{"formula": "CrMnV2O8", "sg": "C2/m", "xc": "SCAN", "magnetic moment [μB per atom]": 0.58}
{"formula": "NaLiTaNbO6", "sg": "R3, rhombohedral", "xc": "SevenNet-l3i5 (machine-learned potential)", "volume [Å³ per atom]": 11.8}
{"formula": "GaAlNBi", "sg": "Pmm2, orthorhombic", "xc": "DFT-r2SCAN", "remark": "doubtful", "mean Fermi velocity [10⁵ m/s]": 7.633}
{"formula": "W2Mo2SeTe7", "sg": "P3m1, trigonal", "xc": "DFT-PBEsol", "remark": "doubtful: it includes the strain energy of another functional's geometry", "formation energy [eV per atom]": -0.25}
{"formula": "TiSiO4", "sg": "Cmmm, orthorhombic", "case": "-0.8% biaxial strain in the (001) plane", "xc": "WC", "calculated smallest direct gap [eV]": 1.044}
{"formula": "SrHfO3", "sg": "R3m, rhombohedral", "case": "on the lattice of SrTiO3", "xc": "LAK", "remark": "doubtful", "electron effective mass [electron masses]": 0.45}
{"formula": "W3MoS12", "sg": "P4/mmm", "xc": "DFT-PBEsol", "remark": "doubtful", "density of states within about 0.4 eV of the Fermi level [states/eV per atom]": 0.599}
{"formula": "GaAlN2", "sg": "P3m1, trigonal", "case": "-1% biaxial strain in the (0001) plane", "xc": "HSE06@PBE", "calculated band gap [eV]": 3.90}
{"formula": "Co2Pt3Si10", "sg": "I4/mmm, tetragonal", "case": "+1.2% biaxial strain in the (001) plane", "xc": "DFT-r2SCAN", "lattice constant a [Å]": 3.906, "lattice constant c [Å]": 28.64, "density [g/cm³]": 7.478, "mean distance to the nearest neighbour [Å]": 2.381, "shortest distance from Si to its first shell of neighbours [Å]": 2.326, "longest distance from Si to its first shell of neighbours [Å]": 2.762}
{"formula": "Sb2WO6", "sg": "Aea2", "case": "+1.5% biaxial strain in the (010) plane", "xc": "MACE-MPA-0 (machine-learned potential)", "remark": "doubtful: it relaxed to a cell whose proportions differ from the given one's by over 8%", "energy relative to the unstrained cell [meV/atom]": 2.335, "mean in-plane stress, positive in tension [GPa]": 1.578}
{"formula": "Hf2ZrTiO8", "sg": "Pmm2, orthorhombic", "case": "at 3 GPa", "xc": "MACE-MPA-0 (machine-learned potential)", "volume [Å³ per atom]": 11.0}
{"formula": "CsK3Cl4", "sg": "R-3m, rhombohedral", "case": "-0.8% uniaxial strain along [11-20]", "xc": "DFT-PBE", "hole mass (harmonic mean over directions) [m_e]": 1.897, "energy relative to the unstrained cell [meV/atom]": 0.155, "uniaxial stress, positive in tension [GPa]": -0.138}
{"formula": "Pb5C3Ge2", "sg": "P3m1, trigonal", "xc": "DFT-PBEsol", "volume [Å³ per atom]": 22.6}
{"formula": "KHgH2S2", "sg": "P-4m2, tetragonal", "case": "at 8 GPa", "xc": "PBE+D3(BJ)", "density of states within about 0.2 eV of the Fermi level [states/eV per atom]": 0.244}
{"formula": "LuAlO3", "sg": "C2/m, monoclinic", "xc": "DFT-PBE", "calculated band gap [eV]": 4.18}
{"formula": "rhombohedral BaTiO3", "case": "-1% uniaxial strain along [0001]", "xc": "GW (G0W0@LDA)", "calculated band gap [eV]": 4.24, "lab value": "unstrained BaTiO3 (perovskite, P4mm): band gap = 3.3 eV (approximate)"}